[r2SCAN meta-GGA] MgAgSn (I4/mmm, #139): resistivity times mean free path along worst axis = 12.6 ×10⁻¹⁶ Ω m²
[r2SCAN meta-GGA] ScV6Ge6 (P6/mmm): resistivity times mean free path along worst axis = 46.0 ×10⁻¹⁶ Ω m²
[r2SCAN meta-GGA] Y₃Pd₇Ge₂ (I4/mmm, #139): resistivity times mean free path along worst axis = 30.1 ×10⁻¹⁶ Ω m²
[r2SCAN meta-GGA] BaZn₆Ge₂ (P4/mmm, #123): resistivity times mean free path along worst axis = 20.2 ×10⁻¹⁶ Ω m²
[r2SCAN meta-GGA] LiAc₂RhO₆ (C2/m, #12): resistivity times mean free path along worst axis = 80.1 ×10⁻¹⁶ Ω m², spin polarisation of current = -100 %
[r2SCAN meta-GGA] Y4RuAu (C2/c): resistivity times mean free path along worst axis = 30.5 ×10⁻¹⁶ Ω m²
[r2SCAN meta-GGA] BaRh2Ga3 (Cmcm): resistivity times mean free path along worst axis = 22.0 ×10⁻¹⁶ Ω m²
[r2SCAN meta-GGA] La₂In₅Sn (Pbam, #55): resistivity times mean free path along worst axis = 17.6 ×10⁻¹⁶ Ω m²
[r2SCAN+rVV10] La₄Sb₃N₂ (C2/m, #12): resistivity times mean free path along worst axis = 74.5 ×10⁻¹⁶ Ω m²
[r2SCAN meta-GGA] Y₄InCBi (Cmcm, #63): resistivity times mean free path along worst axis = 170 ×10⁻¹⁶ Ω m²
[r2SCAN meta-GGA] Ti2Ni4Ga3 (C2/m): resistivity times mean free path along worst axis = 20.8 ×10⁻¹⁶ Ω m²
[r2SCAN meta-GGA] V₂Fe₃Al₃ (Immm, #71): resistivity times mean free path along worst axis = 124 ×10⁻¹⁶ Ω m²